DFT results

TaWCN(103) in #25 by DFT (r2SCAN) => E_surf 3.51 J/m2
Mo3Zn(110) in #223 by DFT (r2SCAN) => E_surf 2.80 J/m2
B3S3Cl3 in P63/m, (11-22) surface by r2SCAN+rVV10 => E_surf 0.09 J/m2
YAg2Ga(001) in #51 by DFT (r2SCAN) => E_surf 0.62 J/m2
LiBa2BiTe(11-20) in #194 by r2SCAN+rVV10 => E_surf 0.63 J/m2
Rb15Sc7Ir8O30(10-1) in #12 by DFT (r2SCAN) (remark: perhaps lowered by a distortion) => E_surf 0.83 J/m2
Ruddlesden-Popper Sr2CoO4(110) by DFT (r2SCAN) => E_surf 0.85 J/m2
OsPt2(031) in #71 by DFT (r2SCAN) => E_surf 2.03 J/m2
GdSc23Te12Se24 in Pmm2, (101) surface by r2SCAN+rVV10 => E_surf 0.58 J/m2
Cu2Te(001) in #12 by DFT (r2SCAN) => E_surf 0.05 J/m2
Pb5Zr2Ti3O15(100) in #25 by DFT (r2SCAN) => E_surf 0.85 J/m2
Ca4Sc7ZrO16 in Pmc21, (011) surface by DFT (r2SCAN) => E_surf 1.34 J/m2